Calculated properties

[HSE06 + Boltzmann transport with a constant mean free path] Chevrel-phase AgMo6S8, structure optimized with r2SCAN (remark: not checked against measurements): three-axis-averaged transverse orbital Δρ/ρ(0) at Bℓ = 100 T nm (ℓ the mean free path) = 1.9 %, three-axis-averaged transverse orbital Δρ/ρ(0) at Bℓ = 1000 T nm (ℓ the mean free path) = 41 %, orbital LMR at B × MFP = 100 T nm (mean of three axes) = 1.4 %, orbital LMR at B × MFP = 1000 T nm (mean of three axes) = 28 %
[LAK + Boltzmann transport with a constant mean free path] MoAl5 [P6_322, #182], structure optimized with r2SCAN (remark: not checked against measurements): three-axis-averaged transverse orbital Δρ/ρ(0) at Bℓ = 100 T nm (ℓ the mean free path) = 0.67 %, three-axis-averaged transverse orbital Δρ/ρ(0) at Bℓ = 1000 T nm (ℓ the mean free path) = 21 %, orbital LMR at B × MFP = 100 T nm (mean of three axes) = 0.17 %, orbital LMR at B × MFP = 1000 T nm (mean of three axes) = 6.4 %
[PBEsol + Boltzmann transport with a constant mean free path] BaOs4Sb12 [Im-3], r2SCAN structure (remark: not checked against measurements): three-axis-averaged transverse orbital Δρ/ρ(0) at Bℓ = 100 T nm (ℓ the mean free path) = 6.1 %, three-axis-averaged transverse orbital Δρ/ρ(0) at Bℓ = 1000 T nm (ℓ the mean free path) = 110 %, orbital LMR at B × MFP = 100 T nm (mean of three axes) = 2.5 %, orbital LMR at B × MFP = 1000 T nm (mean of three axes) = 29 %
[HSE06 + Boltzmann transport with a constant mean free path] hexagonal YPdAl, structure optimized with r2SCAN (remark: not checked against measurements): three-axis-averaged transverse orbital Δρ/ρ(0) at Bℓ = 100 T nm (ℓ the mean free path) = 2.7 %, three-axis-averaged transverse orbital Δρ/ρ(0) at Bℓ = 1000 T nm (ℓ the mean free path) = 59 %, orbital LMR at B × MFP = 100 T nm (mean of three axes) = 1.4 %, orbital LMR at B × MFP = 1000 T nm (mean of three axes) = 25 %
[HSE06 + Boltzmann transport with a constant mean free path] Sr4Bi3 [I-43d, #220], structure optimized with r2SCAN (remark: not checked against measurements; without dispersion, so weakly bound layers or chains may lie too far apart): three-axis-averaged transverse orbital Δρ/ρ(0) at Bℓ = 100 T nm (ℓ the mean free path) = 0.63 %, three-axis-averaged transverse orbital Δρ/ρ(0) at Bℓ = 1000 T nm (ℓ the mean free path) = 11 %, orbital LMR at B × MFP = 100 T nm (mean of three axes) = 0.60 %, orbital LMR at B × MFP = 1000 T nm (mean of three axes) = 6.7 %
[r2SCAN + SOC + Boltzmann transport with a constant mean free path] Pd15P2 [R-3], r2SCAN structure (remark: not checked against measurements): three-axis-averaged transverse orbital Δρ/ρ(0) at Bℓ = 100 T nm (ℓ the mean free path) = 3.9 %, three-axis-averaged transverse orbital Δρ/ρ(0) at Bℓ = 1000 T nm (ℓ the mean free path) = 84 %, orbital LMR at B × MFP = 100 T nm (mean of three axes) = 2.2 %, orbital LMR at B × MFP = 1000 T nm (mean of three axes) = 35 %
[LAK + Boltzmann transport with a constant mean free path] cubic Laves phase Al2Y, structure optimized with r2SCAN (remark: not checked against measurements): three-axis-averaged transverse orbital Δρ/ρ(0) at Bℓ = 100 T nm (ℓ the mean free path) = 2.2 %, three-axis-averaged transverse orbital Δρ/ρ(0) at Bℓ = 1000 T nm (ℓ the mean free path) = 53 %, orbital LMR at B × MFP = 100 T nm (mean of three axes) = 1.2 %, orbital LMR at B × MFP = 1000 T nm (mean of three axes) = 18 %
[r2SCAN + Boltzmann transport with a constant mean free path] LaZnGa [P6_3/mmc, #194], structure optimized with r2SCAN (remark: not checked against measurements): three-axis-averaged transverse orbital Δρ/ρ(0) at Bℓ = 100 T nm (ℓ the mean free path) = 2.0 %, three-axis-averaged transverse orbital Δρ/ρ(0) at Bℓ = 1000 T nm (ℓ the mean free path) = 63 %, orbital LMR at B × MFP = 100 T nm (mean of three axes) = 0.68 %, orbital LMR at B × MFP = 1000 T nm (mean of three axes) = 12 %